{"compound": "post-titanite CaGe₂O₅", "system": "Cd(Ca), 1/4 substitution", "method": "r2SCAN+rVV10", "remark": "doubtful: it includes the strain energy of another functional's geometry", "energy of substitution [eV]": 4.70}
{"compound": "columbite TiO₂", "system": "Pb(Ti), 1/8 substitution", "method": "hybrid DFT (HSE06)", "remark": "doubtful: it includes the strain energy of another functional's geometry", "energy of substitution [eV]": 7.83}